DFT results

| crystal | symmetry | case | method | remark | result |
|---|---|---|---|---|---|
| ordered Mg$_{0.75}$Cd$_{0.25}$Te | #215 | N interstitial (N$_{i}$), alloy with an ordered atomic arrangement | r2SCAN+rVV10 | the spin is unsure; a lower state may be missing | unpaired-spin count for q = +1 2; unpaired-spin count for q = 0 1; unpaired-spin count for q = -1 0.0; unpaired-spin count for q = -3 0.0; N local moment for q = +1 (PAW sphere) 0.56 μ_B; N local moment for q = 0 (PAW sphere) 0.45 μ_B |
| magnesium aluminate spinel | - | Ti interstitial (Ti$_{i}$) | DFT-r2SCAN | the spin is unsure; a lower state may be missing | unpaired-spin count for q = +4 0.0; unpaired-spin count for q = +3 1; unpaired-spin count for q = +2 2; unpaired-spin count for q = +1 3; unpaired-spin count for q = 0 2; Ti local moment for q = +3 (PAW sphere) 0.88 μ_B |
| ordered Ga$_{0.75}$Al$_{0.25}$P | #215 | Ca at the Ga position (CaGa), alloy with an ordered atomic arrangement | DFT-r2SCAN | - | unpaired-spin count for q = 0 1; unpaired-spin count for q = -1 0.0; Ca local moment for q = 0 (PAW sphere) 0.04 μ_B |
| MgZnO2 | Pmc21 | S on O's site, an ordered alloy, on the 2a site with 2 Mg + 2 Zn neighbours at a mean 1.98 Å | DFT-r2SCAN | - | unpaired-spin count for q = +2 0.0; unpaired-spin count for q = +1 1; unpaired-spin count for q = 0 0.0; S local moment for q = +1 (PAW sphere) 0.22 μ_B |
| ordered Sc$_{0.125}$Al$_{0.875}$N | #8 | Ca at the Sc position (CaSc), alloy with an ordered atomic arrangement | DFT-r2SCAN | - | unpaired-spin count for q = 0 1; unpaired-spin count for q = -1 0.0 |
| ordered Ga$_{0.25}$Al$_{0.75}$P | #215 | Ir at the Al position (IrAl), alloy with an ordered atomic arrangement | DFT-r2SCAN | the spin is unsure | unpaired-spin count for q = +2 0.0; unpaired-spin count for q = +1 1; Ir local moment for q = +1 (PAW sphere) 0.36 μ_B |